Task: estimate the r2SCAN+rVV10 with HSE06 band edges result for a Mn atom occupying a Mg lattice site (Mn_Mg) in monoclinic Mg3Te2Se (space group Cc) (at (0.03, 0.42, 0.02) on Wyckoff site 4a, growth optimized to form this defect) (remark: further charges may be stable).
Answer: defect formation enthalpy with the Fermi energy at midgap 0.14 eV

Task: estimate the r2SCAN with HSE06 band edges result for interstitial O (O_i) in monoclinic CuNbO3 (space group P2_1/c) (at the defect's most favorable μ limit) (remark: further charges may be stable).
Answer: defect formation enthalpy with the Fermi energy at midgap 1.99 eV

Task: estimate the r2SCAN with HSE06 band edges result for a Cl atom occupying an O lattice site (Cl_O) in tetragonal ordered Ba0.8Sr0.2O (space group I4/m) (2b site (0, 0, 0.5), under growth conditions most favorable to the defect) (remark: further charges may be stable).
Answer: defect formation enthalpy with the Fermi energy at midgap -0.61 eV

Q: What does r2SCAN with HSE06 band edges give for Gd on Cd's site in CdCN2 (space group R-3m) (in equilibrium with the phases into which the crystal would decompose)?
A: The defect formation enthalpy with the Fermi energy at midgap is 0.49 eV.